Calculated properties

Q: What does MACE-MPA-0 (machine-learned potential) give for ScNiCr$_{2}$O$_{6}$ (R3) (-2.4% axial strain in the [11$\bar{2}$0] direction)?
A: The energy relative to the unstrained cell is 4.188 meV/atom and the uniaxial stress, positive in tension is -5.274 GPa.

Q: What does PET-OMat-S (machine-learned potential) give for CrPt (P4/mmm) (-2% axial strain in the [001] direction)?
A: The energy relative to the unstrained cell is 2.295 meV/atom and the uniaxial stress, positive in tension is -2.704 GPa.

Task: estimate the PBEsol result for In$_{3}$Ga$_{4}$AlAs$_{8}$ (Pm) (ε$_{biax}$ = +1% in the (010) plane).
Answer: energy relative to the unstrained cell 1.864 meV/atom and mean in-plane stress, positive in tension 1.262 GPa

Q: What does PET-MAD-S 1.6 (machine-learned potential) give for Cd$_{2}$Zn$_{4}$STe$_{2}$Se$_{3}$ (Cm) (ε$_{biax}$ = -2% in the (001) plane)?
A: The energy relative to the unstrained cell is 6.935 meV/atom and the mean in-plane stress, positive in tension is -2.161 GPa.

Task: estimate the r2SCAN result for CuInSnTeSe$_{3}$ (P1) (+2.4% axial strain along [010] at fixed cross-section).
Answer: energy relative to the unstrained cell 2.147 meV/atom and uniaxial stress, positive in tension 1.098 GPa

Task: estimate the CHGNet 0.3.0 (machine-learned potential) result for SrCuSeF (P4/nmm) ((001)-plane biaxial strain: +1.5%, cell clamped out of plane).
Answer: energy relative to the unstrained cell 2.854 meV/atom and mean in-plane stress, positive in tension 1.548 GPa

Task: estimate the PBEsol result for GaAl$_{4}$N$_{2}$P$_{3}$ (I$\bar{4}$m2) (+1% axial strain along [001] at fixed cross-section).
Answer: energy relative to the unstrained cell 0.600 meV/atom and uniaxial stress, positive in tension 1.298 GPa

Q: What does PBEsol give for AuCoO2 (P63/mmc) (-1.5% uniaxial strain along [0001])?
A: The energy relative to the unstrained cell is 2.373 meV/atom and the uniaxial stress, positive in tension is -4.750 GPa.

Q: What does PET-OMAD-S (machine-learned potential) give for chalcopyrite CdGeP2 (I-42d) (+2.4% biaxial strain in the (110) plane)?
A: The energy relative to the unstrained cell is 10.49 meV/atom and the mean in-plane stress, positive in tension is 3.103 GPa.

Task: estimate the EAM (force field) result for CoPt (P$\bar{3}$m1) (ε$_{biax}$ = -0.5% in the (0001) plane).
Answer: energy relative to the unstrained cell 0.739 meV/atom and mean in-plane stress, positive in tension -1.796 GPa

Task: estimate the PET-OMAD-S (machine-learned potential) result for Ba2HfNbO6 (Fm-3m, No. 225) (+2% biaxial strain in the (111) plane).
Answer: energy relative to the unstrained cell 10.02 meV/atom and mean in-plane stress, positive in tension 5.642 GPa

Q: What does MACE-MPA-0 (machine-learned potential) give for Ag$_{3}$Au$_{3}$In$_{2}$ (C2) (ε$_{biax}$ = +1% in the (001) plane)?
A: The energy relative to the unstrained cell is 1.060 meV/atom and the mean in-plane stress, positive in tension is 0.899 GPa.

Q: What does PBEsol give for LaY$_{2}$O$_{4}$ (Cmcm) ((001)-plane biaxial strain: +1.5%, cell clamped out of plane)?
A: The energy relative to the unstrained cell is 7.179 meV/atom and the mean in-plane stress, positive in tension is 5.135 GPa.

Q: What does MACE-MPA-0 (machine-learned potential) give for La$_{5}$Ag$_{4}$Cd (P4/mmm) (ε$_{biax}$ = +2% in the (001) plane)?
A: The energy relative to the unstrained cell is 3.471 meV/atom and the mean in-plane stress, positive in tension is 1.017 GPa.

Task: estimate the PET-OMAD-S (machine-learned potential) result for HfTi$_{3}$C$_{3}$Si (R3m) (-0.5% axial strain in the [0001] direction).
Answer: energy relative to the unstrained cell 0.252 meV/atom and uniaxial stress, positive in tension -1.389 GPa

Task: estimate the PET-OMat-S+D3(BJ) (machine-learned potential) result for Nb$_{2}$Os$_{3}$Sn$_{2}$ (R3m) (-1% axial strain in the [0001] direction).
Answer: energy relative to the unstrained cell 1.307 meV/atom and uniaxial stress, positive in tension -2.398 GPa